[r2SCAN+rVV10] Mg2Zn5CdO8 (P1) (remark: doubtful: it includes the strain energy of another functional's geometry): E_mix (ref. MgZn3O4 and MgCd3O4, both Cmc21) = 12.80 meV/atom
[r2SCAN+rVV10] Mg2ZnCd5O8 (Cm) (remark: doubtful: it includes the strain energy of another functional's geometry): E_mix (ref. MgZn3O4 and MgCd3O4, both Cmc21) = 7.104 meV/atom